Computed values

Formula	Case	Method	Remark	Result
CH2OH adsorbed on Ru(0001) precovered with 1.3 (Cp) per nm²	1.59 nm² cell	rev-vdW-DF2	this method missed its lab check on clean surfaces; the clean surface's cell may differ in width	change in adsorption energy from the clean surface (positive if weaker) 0.05 eV
layer of SiO2 on top of Si3N4	O atom (bonded to 2 Si at 1.60 to 1.61 Å with an angle of 130°; 5.0 Å from the defect's centre; 1.5 Å into the amorphous SiO2 from the interface) at an O vacancy (charge 0; 5.1 Å into the amorphous SiO2 from the interface) in a stack	HSE06 ΔSCF	atoms' shifts narrowly missed their lab check; one small model of the interface	core-level O 1s binding-energy shift (relative to the same atom without the defect) -0.07 eV